Calculated properties

[HSEsol] MgTi2O4 [Fd-3m], +2% uniaxial strain along [001]: volume = 10.6 Å³ per atom